Calculated properties

TaNbMoP₃ (Amm2), neutral Ta antisite on the Mo site, supercell size: 30 atoms by HSE06 => density of states within about 0.4 eV of the Fermi level 0.243 states/eV per atom
Sc₅Fe₂Cu (Fmmm) by vdW-DF-C09 => density of states within about 0.4 eV of the Fermi level 1.158 states/eV per atom
Sr₂RuCoO₆ (C2/m) by r2SCAN => density of states within about 0.4 eV of the Fermi level 0.395 states/eV per atom, spin polarisation near the Fermi level 7.24 %, largest spin moment on one atom 3.009 μB
Y2PdAuAl4 (Amm2), neutral Y-on-Al antisite (5-fold site), 32-atom cell by r2SCAN => density of states within about 0.4 eV of the Fermi level 0.332 states/eV per atom
C49 zirconium disilicide by r²SCAN+SOC => density of states within about 0.4 eV of the Fermi level 0.255 states/eV per atom
YNiCuSi₂ (I4̄m2), neutral Cu antisite on the Ni site, supercell size: 25 atoms by r2SCAN => density of states within about 0.4 eV of the Fermi level 0.344 states/eV per atom
Pd₃Te₂ (Cmcm) by r²SCAN+SOC => density of states within about 0.4 eV of the Fermi level 0.534 states/eV per atom
Ca4LaSe5 (I4/mmm), neutral Se vacancy (next to 2 Ca and 4 La), 30-atom cell by PBEsol => density of states within about 0.4 eV of the Fermi level 0.277 states/eV per atom
LaAu9Zn3 (P-1), neutral Au interstitial, 26-atom cell by SG4 => density of states within about 0.4 eV of the Fermi level 0.342 states/eV per atom
BaZn₂Al (R3̄m), neutral Al antisite on the Zn site, supercell size: 32 atoms by vdW-DF-C09 => density of states within about 0.4 eV of the Fermi level 0.621 states/eV per atom
ZrMn6AlSn5 (P-6m2), Sb substituting for Sn (site 2 of 4), 20% Sb by r2SCAN => density of states within about 0.4 eV of the Fermi level 0.562 states/eV per atom, spin polarisation near the Fermi level -8.75 %, net spin moment of the cell 14.54 μB, largest spin moment on one atom 2.806 μB
Zr4IrGa (I422), neutral Zr-on-Ir antisite, 24-atom cell by LAK => density of states within about 0.4 eV of the Fermi level 0.951 states/eV per atom
tetragonal Ba₂CaReO₆, Tc substitutional on Re, 1-in-4 replacement by rMS-RPBEl => density of states within about 0.4 eV of the Fermi level 0.467 states/eV per atom
PdSn₄ (C2/m), Pb substitutional on Sn (site 3 of 3), 1-in-24 replacement by vdW-DF3-opt2 => density of states within about 0.4 eV of the Fermi level 0.460 states/eV per atom
ZrS (zirconium monosulfide) (P4/nmm), N substitutional on S, 1-in-16 replacement by HSE06 => density of states within about 0.4 eV of the Fermi level 0.407 states/eV per atom
Sc6InAl5 (C2/m), Cd substituting for Al (site 3 of 3), 1 in 10 by HSE12s => density of states within about 0.4 eV of the Fermi level 0.402 states/eV per atom
La₂Pd₄Al₃Si (P4̄m2) by r2SCAN => density of states within about 0.4 eV of the Fermi level 0.591 states/eV per atom
WTi₃O₈ (C2) by HSE03 (remark: doubtful: the cells may be in different spin or electronic states, so their differences needn't come from the stated change) => density of states within about 0.4 eV of the Fermi level 0.197 states/eV per atom, spin polarisation near the Fermi level 77.32 %, largest spin moment on one atom 0.515 μB
Ti2CuAl3 (P3m1), Pb substituting for Al (site 2 of 3), 16.7% Pb by WC => density of states within about 0.4 eV of the Fermi level 0.792 states/eV per atom
tetragonal SrNbO₃, neutral interstitial H atom, supercell size: 30 atoms by optB88-vdW => density of states within about 0.4 eV of the Fermi level 0.240 states/eV per atom
Co₂HfSi₂ (I4/mmm), Ge substitutional on Co, 1-in-10 replacement by HSE06 => density of states within about 0.4 eV of the Fermi level 0.326 states/eV per atom
BaCuAs (P6₃/mmc), neutral As antisite on the Cu site, supercell size: 24 atoms by HSE06 => density of states within about 0.4 eV of the Fermi level 0.099 states/eV per atom
Hf₄Zr₃N₇ (C2/m) by r2SCAN => density of states within about 0.4 eV of the Fermi level 0.312 states/eV per atom
orthorhombic lanthanum copper oxide, Sr substitutional on La, 1-in-8 replacement by r2SCAN (remark: doubtful: a missing or small moment may come from starting with too little spin, or none) => density of states within about 0.4 eV of the Fermi level 0.150 states/eV per atom
HfNi₂Si₂ (I4/mmm), Fe substitutional on Si, 1-in-10 replacement by PBEsol => density of states within about 0.4 eV of the Fermi level 0.618 states/eV per atom, spin polarisation near the Fermi level -0.05 %, net spin moment of the cell 0.648 μB, largest spin moment on one atom 0.678 μB
Ta₂NbMoS₈ (Pmm2) by HSE06+D3(BJ) => density of states within about 0.4 eV of the Fermi level 0.388 states/eV per atom
ZrFe₄P₂ (P4₂/mnm), neutral Fe antisite on the Zr site, supercell size: 28 atoms by HSE06 => density of states within about 0.4 eV of the Fermi level 0.319 states/eV per atom, spin polarisation near the Fermi level -45.26 %, net spin moment of the cell 46.24 μB, largest spin moment on one atom 3.343 μB
VMo7 (R-3m), Nb substituting for V, 1 in 4 by optPBE-vdW => density of states within about 0.4 eV of the Fermi level 0.592 states/eV per atom
MoIr₂Rh (Cmcm) by PBEsol => density of states within about 0.4 eV of the Fermi level 0.680 states/eV per atom
Sc₅GeSe₅ (P1̄), neutral interstitial Sc, supercell size: 33 atoms by HSE06 => density of states within about 0.4 eV of the Fermi level 0.285 states/eV per atom
Ba₂Ag₃In₄Ga (C222) by LDA => density of states within about 0.4 eV of the Fermi level 0.554 states/eV per atom
ZrTi2VSi8 (Amm2), neutral Si vacancy (next to 4 Si, 2 Ti and 2 V), 36-atom cell by r²SCAN+rVV10+SOC => density of states within about 0.4 eV of the Fermi level 0.301 states/eV per atom